Computed values

When a slab model of the (0001) surface of Mg2CuAl (about 13 Å thick, orientation given in the ordered crystal's axes, with calcium in place of the outermost magnesium) is calculated with DFT-LDA, the work function is 2.22 eV.

We ran r2SCAN+rVV10 on the (110) surface of PdNi2Sn4 (C2/m) (11.6 Å film) and found that its work function is 4.59 eV.

We ran HSE06 hybrid DFT on a slab model of the (100) surface of Sc2Al3Ge2 (film thickness ~10 Å, plane indexed on the ordered lattice) and found that its work function is 3.99 eV.

We ran HSE06 hybrid DFT on the (11-20) surface of ScMoC2 (P63/mmc) (7.8 Å thick film) and found that its work function is 3.60 eV.